Calculated properties

According to r²SCAN+rVV10, Si2CO2 (space group #4) has a cell volume per atom of 12.3 A^3/atom.

According to r²SCAN+rVV10, BiCu3SnS4 (space group #8) has a ΔEf of -0.21 eV per atom.

According to HSE, Ni5ZrO4(BO3)2 (space group #26) has a calculated energy gap of 3.11 eV.

At the HSE level, Ni2IrO5 (space group P-1) shows a calculated minimum direct band gap of 1.11 eV and a ρ of 7.70 g/cm³.

According to r²SCAN, Y4MnFe3O12 (space group P21/c) has a net magnetic moment μ of 0.00 μ_B/atom.

At the r²SCAN level, Ag4RuO5 (space group #2) shows a maximum atomic magnetic moment μ_max of 1.29 μB, a volume magnetization μ0M of 0.00 T and an energy of the lowest non-ferromagnetic order relative to the ferromagnetic state of -42.6 meV per magnetic atom.

According to r²SCAN, Fe4AlGeSi3 (space group #99) has a B0 of 218 GPa.

At the r²SCAN level, the (01-15) surface plane of ScNi4Al3 (space group #166) (without spin polarization) shows a specific surface energy of 1.76 J m⁻².

At the r²SCAN+rVV10 level, NiTeSe5 (space group P1) shows a maximum atomic magnetic moment μ_max of 0.53 μB, a volume magnetization μ0M of 0.00 T, an absolute spin polarisation at the Fermi level of 0.00 % and an energy of the lowest non-ferromagnetic order relative to the ferromagnetic state of -7 meV per magnetic atom.

According to r²SCAN, Ti3W4B8 (space group #71) has a net magnetic moment μ of 0.00 μ_B/atom.

According to r²SCAN+U, Mo8O21 (space group #5) has a G-modulus of 39 GPa and a Young's modulus of 93 GPa.

According to r²SCAN, the (110) surface of NaGaS2 (space group I-42d) has a specific surface energy of 0.49 J m⁻².

According to r²SCAN, Nb5CuB3 (space group #63) has a cell volume per atom of 13.0 A^3/atom.

According to r²SCAN, V4C3 (space group R-3m) has a calculated energy gap of 0.00 eV.

According to r²SCAN, CeOs2 (space group #227) has a net magnetic moment μ of 0.00 μ_B/atom.

According to r²SCANh, Ag2InAlO4 (space group #164) has a ΔEf of -1.62 eV per atom.

According to r²SCAN+rVV10, NiS (space group #164) has a ΔEf of -0.39 eV per atom. As measured, NiS (α) has a formation enthalpy of -82 kJ/mol, or -0.425 eV/atom.

At the r²SCAN level, YV6W (space group P4/nmm) shows a ΔEf of 0.12 eV per atom.

At the GGA-PBEsol level, HfAlC (space group Pmma) shows a net magnetic moment μ of 0.00 μ_B/atom.

At the r²SCAN level, Ga2Ge (space group #5) shows a calculated energy gap of 0.00 eV.

At the r²SCAN+rVV10 level, the (001) surface plane of alpha-RhBi2 shows a specific surface energy of 0.98 J m⁻².

According to r²SCAN+rVV10, CoGaNbS4 (space group #11) has a cell volume per atom of 19.4 A^3/atom.

At the r²SCAN level, fluorite-type BaCl2 shows a ΔEf of -2.95 eV per atom. Measurements on BaCl2 (Pnma) find a formation enthalpy of -205.6 kcal/mol, or -2.972 eV/atom (298 K).

According to r²SCAN, TiCo2Zn (space group Fm-3m) has a G-modulus of 86 GPa and a Young's modulus of 215 GPa.

According to r²SCAN+rVV10, MgGeBi2 (space group #122) has a B0 of 39 GPa.

According to PBEsol+DMFT at 600 K, paramagnetic, YRu3Te3O18 (space group #155) (double counting: following, bands: pbesol, kelvin: 600) has a PM-phase electronic gap within DMFT of 0.6 eV, a DMFT long-time local moment along one axis in the paramagnetic state, maximum over sites of 2.33 μB and a maximum DMFT instantaneous local moment √⟨m_z²⟩ of 2.66 μB.

At the r²SCAN+rVV10 level, FeIn2O4(OH) (space group #156) shows a maximum atomic magnetic moment μ_max of 3.68 μB, a volume magnetization μ0M of 0.00 T and an energy of the lowest non-ferromagnetic order relative to the ferromagnetic state of -277 meV per magnetic atom.

At the r²SCAN level, Sc2HfN (space group #12) (remark: the magnetic order is undecided) shows a maximum atomic magnetic moment μ_max of 0.16 μB, a volume magnetization μ0M of 0.00 T, an absolute spin polarisation at the Fermi level of 0.00 % and an energy of the lowest non-ferromagnetic order relative to the ferromagnetic state of 0.0 meV per magnetic atom.

According to r²SCAN, Li5Nb6O18 (space group #1) has a resultant moment per magnetic site with spin orientations relaxed of 1.00 μB.

At the r²SCAN+U level, Li7Mn9Rh7O32 (space group R3m) (remark: the magnetic order is undecided) shows a net magnetic moment μ of 0.49 μ_B/atom.

At the r²SCAN level, the (13-3) surface plane of α-Na2PtO3 (space group #15) shows a specific surface energy of 1.15 J m⁻².

At the r²SCAN+rVV10 level, CuNiFeKrS4 (space group P-1) shows a ΔEf of -0.36 eV per atom.